Task: estimate the r2SCAN result for Zn at the Σ7 symmetric tilt GB with (321) boundary plane and [1̄11] rotation axis in fcc Ir (1 solute atom per 0.83 nm²) (remark: not checked against measurements).
Answer: surface segregation energy from a substitutional site in bulk Ir, solute at its most stable site on either fracture surface (negative if bound) -1.51 eV